DFT results

## GaInSeS (P3̄m1), 300 K
r2SCAN+rVV10 results
median speed of the phonons responsible for heat conduction along the hardest heat-flow direction: 1.1 km/s
median heat-carrier lifetime in the least thermally conductive direction: 84 ps

## Ba2LaAlTe5 (Cmc21), at 300 K
r2SCAN+rVV10 results
median speed of the phonons responsible for heat conduction along the hardest heat-flow direction: 1.0 km/s
median heat-carrier lifetime in the least thermally conductive direction: 23 ps

## InBiBa₂S₅ (Cmc2₁), 300 K
r2SCAN+rVV10 results
median vg (heat carriers, highest-κ direction): 1.4 km/s
median relaxation time τ of the heat carriers in the direction of maximum thermal conductivity: 8.7 ps

## TaAgTeO₆ (P3̄1c), 300 K
r²SCAN results
median vg (heat carriers, highest-κ direction): 1.9 km/s
median relaxation time τ of the heat carriers in the direction of maximum thermal conductivity: 4.1 ps

## Zn₄P₆S₁₈ (C2/m), 300 K
r2SCAN+rVV10 results
median vg (heat carriers, highest-κ direction): 2.0 km/s
median relaxation time τ of the heat carriers in the direction of maximum thermal conductivity: 13 ps

## YNaSiS₄ (P2₁), 300 K
r²SCAN results
median vg (heat carriers, highest-κ direction): 2.1 km/s
median relaxation time τ of the heat carriers in the direction of maximum thermal conductivity: 3.5 ps

## YPSe3S (P-1), at 300 K
r2SCAN+rVV10 results
median vg (heat carriers, highest-κ direction): 1.5 km/s
median relaxation time τ of the heat carriers in the direction of maximum thermal conductivity: 13 ps

## IrPtZnO₆ (P3̄1c), 300 K
r²SCAN results
median speed of the phonons responsible for heat conduction along the hardest heat-flow direction: 1.6 km/s
median heat-carrier lifetime in the least thermally conductive direction: 9.7 ps